Computed values

Crystal & Symmetry & System & Method & Remark & Substitution energy E$_{sub}$ [eV] \\
\hline
Ti4InSnC2 & P-6m2 & Al substituting for In, 1 in 4 & HSE06 hybrid DFT & doubtful: it includes the strain energy of another functional's geometry & 0.0 \\
ordered Mg$_{0.2}$Cd$_{0.4}$Hg$_{0.4}$S & I$\bar{4}$m2 & Al at the Mg position, substitution level 1/5 & SevenNet-0 (machine-learned potential) & - & -0.1 \\
BiInNa$_{2}$I$_{6}$ & R3 & Si at the Bi position, substitution level 1/4 & GGA-PBEsol & doubtful & 1.2 \\
EuI$_{2}$ & P2$_{1}$/c & Cl at the I position (4-fold site), substitution level 1/16 & r2SCAN meta-GGA & - & -0.9 \\
TiS2 & I41/amd & Mn substituting for Ti, 1 in 8 & HSE06 hybrid DFT & doubtful: it includes the strain energy of another functional's geometry & 3.0 \\
UReB3 & P63/mmc & Hf substituting for U, 1 in 6 & SCAN+rVV10 & - & -0.4 \\
B$_{4}$C & Cm & Ga at the C position (site 1 of 3), substitution level 1/12 & GGA-PBEsol & - & 3.7 \\
InAg$_{2}$Y$_{5}$ & I4/mcm & Mg at the In position, substitution level 1/4 & PET-OMAD-S (machine-learned potential) & - & 1.3 \\
MgCd3Zn4O8 & Pm & Hg substituting for Cd (site 3 of 3), 1 in 6 & HSE06 hybrid DFT & - & 1.9 \\
ordered W$_{0.2}$Mo$_{0.8}$N & P$\bar{6}$m2 & P at the N position (site 3 of 3), substitution level 1/20 & r2SCAN meta-GGA & - & 1.1 \\
CdCu$_{2}$O$_{4}$ & I4$_{1}$/a & Hg at the Cd position, substitution level 1/4 & r2SCAN meta-GGA & - & 2.2 \\
TaLaBa$_{2}$O$_{6}$ & R$\bar{3}$ & Sn at the La position, substitution level 1/4 & PET-OMat-S (machine-learned potential) & - & 5.7 \\
tetragonal TiSrO$_{3}$ & - & Zr at the Sr position, substitution level 1/8 & PET-OMat-S (machine-learned potential) & - & 1.9 \\
Zn$_{2}$SiO$_{4}$ & I$\bar{4}$2d & Mo at the Si position, substitution level 1/6 & GGA-PBEsol & - & 5.2 \\
Ni2In3 & P-3m1 & Ir substituting for In (6-fold site), 1 in 18 & optB88-vdW & doubtful: it includes the strain energy of another functional's geometry & 1.2 \\
ordered Cs$_{0.5}$Li$_{0.5}$Cl & P4/nmm & Te at the Cl position (6-fold site), substitution level 1/16 & r²SCAN+D4 & - & 4.0 \\
Sn$_{2}$Ag$_{4}$La$_{3}$Ge$_{2}$ & C2/m & In at the Sn position, substitution level 1/6 & PET-MAD-S 1.6 (machine-learned potential) & - & 0.3 \\
ordered ZrS$_{1.5}$Te$_{0.5}$ & C2/m & As at the S position (site 2 of 3), substitution level 1/18 & rev-vdW-DF2 & doubtful: it includes the strain energy of another functional's geometry & 2.2 \\
Co$_{2}$BaSi$_{2}$ & I4/mmm & Ni at the Si position, substitution level 1/10 & GGA-PBEsol & doubtful: this method may have relaxed the cell to another structure than the given one & 2.7 \\
ReKO$_{4}$ & C2/c & Cs at the K position, substitution level 1/4 & r2SCAN meta-GGA & - & 0.2 \\
K2NiF4-type Ca2SiO4 & I4/mmm & Sn substituting for Si, 1 in 9 & r²SCAN+D3(BJ) & - & 4.9 \\
LuSBr & Pmmn & P at the S position, substitution level 1/8 & r²SCAN+D3(BJ) & - & 3.5 \\
ordered Hf$_{0.5}$Ti$_{2.5}$CN$_{2}$ & Pmm2 & Zr at the Ti position (site 5 of 5), substitution level 1/20 & r²SCAN+rVV10 & doubtful: it includes the strain energy of another functional's geometry & 0.2 \\
PdSnSe3 & - & P substituting for Se (next to 3 Pd) in a sheet, 1 in 12 & GGA-PBEsol & - & 0.3 \\
Al$_{4}$Cu$_{3}$AgLa$_{2}$ & P$\bar{4}$m2 & Au at the Ag position, substitution level 1/4 & r²SCAN+SOC & doubtful: it includes the strain energy of another functional's geometry & -1.2 \\
RbSe & P31m & K at the Rb position (site 1 of 2), substitution level 1/18 & HSE06 hybrid DFT & - & 0.0 \\
MnLi$_{2}$Br$_{4}$ & Cmmm & Cd at the Li position, substitution level 1/8 & MACE-MPA-0 (machine-learned potential) & - & 2.4 \\
Rh$_{2}$IrW & Amm2 & Mo at the W position (site 2 of 2), substitution level 1/8 & PET-OMat-S (machine-learned potential) & - & 0.1 \\
NaSe$_{2}$ & I$\bar{4}$2d & Sr at the Na position (site 1 of 2), substitution level 1/16 & r²SCAN+D3(BJ) & - & -1.6 \\
Mg3CdO4 & Pmn21 & Cu substituting for Cd, 1 in 4 & GGA-PBEsol & - & 1.9 \\
B20 RuGe & P2$_{1}$3 & Ti at the Ru position, substitution level 1/16 & DFT-LDA & doubtful: it includes the strain energy of another functional's geometry & -0.9 \\
ordered Ga$_{0.5}$Al$_{0.5}$BAs$_{2}$ & Amm2 & Si at the Al position, substitution level 1/4 & PET-OMat-S (machine-learned potential) & - & 1.1 \\